Within HSE06+D3(BJ), Br₆CuPd (space group #12) (remark: doubtful: it includes the strain energy of another functional's geometry) is found to have a formation energy of -0.5 eV/atom.
Within vdW-DF-C09, Pb6Se5Te (space group P-3m1) (remark: doubtful: it includes the strain energy of another functional's geometry) is found to have a formation energy of -0.6 eV/atom.
Within SevenNet-l3i5 (machine-learned potential), Cl₂Cs₂I₂Sn (space group #139) is found to have a formation energy of -1.5 eV/atom.
Within r2SCAN+D3(BJ), Hf₃PtSe₈ (space group #12) is found to have a formation energy of -1.2 eV/atom.
Within MS0, HgGaSbTe (space group R3m) (remark: doubtful: it includes the strain energy of another functional's geometry) is found to have a formation energy of -0.2 eV/atom.
Within MACE-MPA-0 (machine-learned potential), C₃Ta₂W (space group #139) is found to have a formation energy of -0.4 eV/atom.
Within DFT (PBEsol), Al₈CoCu₅Ni₂ (space group #38) is found to have a formation energy of -0.4 eV/atom.
K2CuO2 (space group I4/mmm) was studied in DFT (PBEsol), where its formation energy equals -1.0 eV/atom.
AlAs₃Ga₂ (space group #9) was studied in r2SCAN meta-GGA, where its formation energy equals -0.5 eV/atom.
AuCa₄Ir₄Ru₃ (space group #10) was studied in r2SCAN meta-GGA, where its formation energy equals -0.3 eV/atom.
Within MACE-MPA-0 (machine-learned potential), Al₄IrNi₂Rh (space group #166) is found to have a formation energy of -0.8 eV/atom.
Within PET-OMAD-S (machine-learned potential), Mo₂V₃W₃ (space group #71) is found to have a formation energy of -0.1 eV/atom.
Within rev-vdW-DF2, AgSbGa2S5 (space group P3m1) is found to have a formation energy of -0.5 eV/atom.
HfO₈Ti₂Zr (space group #82) was studied in MACE-MPA-0 (machine-learned potential), where its formation energy equals -3.4 eV/atom.
Within r2SCAN+D3(BJ)-ATM, Cs₂F₅NbORb (space group #107) is found to have a formation energy of -3.0 eV/atom.
La₄Mg₄N₄O₃S (space group #8) was studied in MACE-MPA-0 (machine-learned potential), where its formation energy equals -1.8 eV/atom.